Calculated properties

Calculations on the gas-phase oxidative addition of H₂ to Co(CH₂CHCH₂)(CO)₂ to form CoH₂(CH₂CHCH₂)(CO)₂ with ωB97M-V//ωB97X-D3(BJ) (remark: this method missed its lab check on activation energies) yield a TS enthalpy at 298 K relative to separated reactants (singlet pathway, step 1 of 2) of 2.2 kJ mol⁻¹.